First-principles data

Al vacancy close to the SiO2/Al0.25Ga0.75N interface for the two polar orientations of Al0.25Ga0.75N, d = 3.1 Å from interface 1 on the Al0.25Ga0.75N side, metal-polar Al0.25Ga0.75N (0001) contacting SiO2, 4×N coordination | TASK (remark: one site in one model; shallow levels aren't counted; the defect moves or rebonds away from this site; includes a wider rearrangement of the stack) | stable charge state q at EF = EV (Al0.25Ga0.75N): 3 e | stable charge state at the CBM of Al0.25Ga0.75N: -3 e